| crystal | case | functional | remark | nearest Mo neighbor distance of the W solute [angstrom] | Bader charge on the W solute atom [e] | V$_{Voronoi}$ of the W solute [Å³] |
|---|---|---|---|---|---|---|
| W at the Mo(110)/TaN(0001) coincidence interface with Ta-terminated WC-type TaN | most energetically favourable site, 1 impurity atom per 1.05 nm², cell matching 15:14, misorientation 0.4°, strain on TaN 1.4%/-0.7% | r2SCAN meta-GGA | an idealized interface, with no sites tried inside the TaN | 2.67 | -0.17 | 15.6 |
| tungsten at the Σ17 (530)[001] symmetric tilt boundary of bcc Mo | lowest-energy site, one solute atom per 0.87 nm² | r2SCAN meta-GGA | - | 2.67 | -0.16 | 16.1 |